[DFT (r2SCAN)] Y2Si3O3N4 (P-421m), (101) surface: surface energy = 1.72 J m-2
[DFT (r2SCAN)] BeCdZn2P4 (10-1) (Pc, No. 7) (remark: may be polar): surface energy = 0.78 J m-2
[DFT (r2SCAN)] Rb2KAg9Au6 (11-20) (P6/mmm, No. 191): surface energy = 0.70 J m-2
[DFT (r2SCAN)] Ge3P4 (P-43m), (110) surface: surface energy = 0.77 J m-2